Calculated properties

We ran transition-state theory on RPBE//r²SCAN+rVV10 on the reaction O-Co(C5H5)* + MeOH → O-Co(OMe)* + CpH (co-reactant's ligand exchange; following O-H* + CoCp2 → O-Co(C5H5)* + CpH; the grafted Co is bonded to one O and one OH of the surface) on α-cristobalite SiO2(101) terminated by 4.9 non-geminal single silanol groups per nm² (1.63 nm² slab cell) (remark: r2SCAN+rVV10 missed its lab check on barriers; a spin crossing wasn't calculated; its electronic state is in doubt; the reference surface isn't in its lowest form; the reference surface relaxed to a lower form) and found that its log10 of the rate constant of crossing the barrier in s⁻¹ (from the adsorbed state, 100 °C) is -5.0, its log10 of the rate constant of crossing the barrier in s⁻¹ (from the adsorbed state, 200 °C) is -1.3, its log10 of the rate constant of crossing the barrier in s⁻¹ (from the adsorbed state, 300 °C) is 1.2 and its log10 of the rate constant of crossing the barrier in s⁻¹ (from the adsorbed state, 400 °C) is 2.9.